DFT-PBEsol predicts that TaCu6Ga6 [Immm] has a mass density of 9.33 g/cm3 and a DOS at the Fermi level of 0.23 per eV per atom.
DFT (r2SCAN) gives La2UO6 [Cc] a magnetic moment of 0.00 μ_B/atom.
DFT (r2SCAN) predicts that TaIr5Zn2 [I4/mmm] has an E_f of -0.48 eV/atom.
the study of adsorption in HSE06 (starting from r2SCAN's structures) gives the CaSc2Te4(100) surface [Pnma] an energy of adsorption of CO from the Heyd–Scuseria–Ernzerhof (HSE06) functional of -0.53 eV.
r2SCAN+rVV10 predicts that WRe3ON7H4 [Pmc21] has a mean atomic volume of 9.1 Å³/atom.
RPBE gives the ullmannite-type PdSbTe(100) surface a RPBE adsorption energy of H of 0.36 eV, a RPBE adsorption energy of S of 0.49 eV and a ΔE_H* − ΔE_S* (RPBE) of -0.13 eV.
GW (G₀W₀@r2SCAN) gives zircon LuVO4 (start: r²SCAN) a calculated VBM–CBM gap of 5.13 eV. When LuVO4 (I41/amd) is measured, the band gap is 3.8 eV (single crystal).
DFT (r2SCAN) gives BaHfGe2O7 [P21/c] a K0 of 64 GPa.